Computed values

Crystal & Space group & Case & Method & Remark & Result \\
\hline
HfZrO4 (hafnium zirconate) & P-1, no. 2 & W replacing Zr, ordered alloy & HSE06 & - & r_min(W–O), charge state q = +2 1.86 angstrom; displacement of W from the lattice site in charge state +2 0.03 angstrom; r_min(W–O), charge state q = +1 1.92 angstrom; displacement of W from the lattice site in charge state +1 0.04 angstrom; r_min(W–O), charge state q = 0 2.02 angstrom; displacement of W from the lattice site in charge state 0 0.05 angstrom \\
amorphous InGaZnO4 with a low mass density of 4.75 g cm⁻³ & - & O atom (bonded to 1 Ga and 2 Zn; 3.64 Å from the defect) at interstitial H (charge +1; as a hydroxyl; nearest metals Ga at 2.4 Å, In at 2.7 Å, Ga at 3.3 Å, Zn at 3.5 Å and Ga at 3.7 Å) & HSE06 on r2SCAN geometries & such values missed their lab check; a learned potential made the glass & ¹⁷O quadrupolar coupling constant C_Q 4.76 MHz \\
(3-aminopropyl)triethoxysilane adsorbed on bare RuO2(110) & - & associative (non-dissociative) adsorption at 0.85 nm⁻² & r2SCAN+rVV10 & this method missed its lab check; the slab's magnetism is unchecked; the slab's magnetism is probably much exaggerated; at best metastable, as a reacted form is lower in r2SCAN+rVV10 & adsorption energy, negative when adsorption is favourable -4.02 eV \\
a Si vacancy near the interface of SiO2 on Si(110) & - & 8.6 Å into the Si from interface 1, at a site bonded to 4 Si, Fermi level at the VBM of Si, against Si & HISS & one site in one model; not checked against measurements & ΔE_f, charge state +2 4.30 eV; ΔE_f, charge state +1 4.30 eV; ΔE_f, charge state 0 4.68 eV; ΔE_f, charge state -1 5.64 eV; ΔE_f, charge state -2 6.91 eV \\
In3Lu5 & P63/mcm, no. 193 & at the r2SCAN equilibrium geometry & PBEsol & a lower, magnetic state may exist & ballistic conductance per unit area across the (0001) plane 0.313 ×10¹⁵ S/m²; ballistic conductance per unit area across the (10-10) plane 0.273 ×10¹⁵ S/m²; ballistic conductance per unit area across the (11-20) plane 0.281 ×10¹⁵ S/m²; ballistic conductance per unit area across the (10-11) plane 0.308 ×10¹⁵ S/m² \\
amorphous Ga-Zn oxide (Ga:Zn = 5:1) & - & O atom (bonded to 3 Ga; 3.16 Å from the defect) (the higher in coupling of 2 such) at interstitial H (charge +1; as a hydroxyl; nearest metals Ga at 2.5 Å, Ga at 2.5 Å, Zn at 2.6 Å, Zn at 2.9 Å and Ga at 3.1 Å) & HSE06 on r2SCAN geometries & such values missed their lab check; a learned potential made the glass & ¹⁷O quadrupolar coupling constant C_Q 4.59 MHz \\
bare Ru(0001) vs. amorphous Si3N4, NH2 and NH densities 4.3 and 4.3 nm⁻² & - & initial uptake of bis(2,4-dimethylpentadienyl)ruthenium after the inhibitor acetic acid (100 Pa; a layer with a one-molecule gap in each cell wherever it stays), at 10 Pa precursor & transition-state theory on optB88-vdW//r2SCAN+rVV10 (no better than guessing on published processes) & r2SCAN+rVV10 missed its lab check on sticking probabilities; first steps on ideal surfaces, not a film's selectivity; one patch of a glass that a learned potential made; the slab has a lower form; this approach missed its lab check on selectivity; uptake on Ru(0001) is rough; uptake on Si3N4 may be too low & log10(R_Ru(0001)/R_Si3N4) for uptake at 150 °C 8.5; log10(R_Ru(0001)/R_Si3N4) for uptake at 250 °C 6.8; log10(R_Ru(0001)/R_Si3N4) for uptake at 350 °C 5.6 \\
amorphous In-Ga-Zn oxide (In:Ga:Zn = 2:1:2) & - & O atom (of a hydroxyl; neighbours Zn at 2.09 Å (which has 4 O), In at 2.19 Å (6 O), In at 2.20 Å (6 O); H at 0.998 Å; 1.0 Å from the defect) at interstitial H (charge +1; as a hydroxyl; nearest metals In at 2.6 Å, Zn at 2.7 Å, In at 2.7 Å, In at 2.7 Å and In at 2.8 Å), 1 eV broadening, energy scale calibrated to ZnO's measured peak & r2SCAN with a full core hole & not checked against measurements; a learned potential made the glass & O K-edge absorption intensity at the top of peak 1 of 2 (as a cross section) 0.63 Mb; peak absorption cross section at the oxygen K edge (2nd peak out of 2) 1.55 Mb \\